Calculated properties

wurtzite AlN, S_N–Ga_Al complex, charge 0, spin 1/2, about Cs symmetry, nucleus: Al with 4 N at 1.86 to 1.91 Å, 3.31 Å from the atom with the most spin by DD-PBE0 on HSE06 geometries (remark: the isotropic part lacks core polarization) => ²⁷Al isotropic hyperfine coupling constant 37.5 MHz, ²⁷Al anisotropic hyperfine constant b (A∥ = a + 2b) 1.69 MHz
alpha-Al2O3 (space group R-3c, No. 167), O_i–Si_Al complex, charge 0, spin 1/2, about C1 symmetry, nucleus: Al with 6 O at 1.83 to 2.03 Å, 1.85 Å from the atom with the most spin by PBEsol on HSE06 geometries (remark: this charge is never the stable one; the isotropic part lacks core polarization) => ²⁷Al isotropic hyperfine coupling constant -13.3 MHz, ²⁷Al anisotropic hyperfine constant b (A∥ = a + 2b) 0.78 MHz